Computed values

Within HISS, a (100) slab of Ba₄SbTe₂Br (No. 139) (d_slab = 6.9 Å) (remark: doubtful: it includes the strain energy of another functional's geometry) is found to have a specific surface energy of 0.27 J m-2.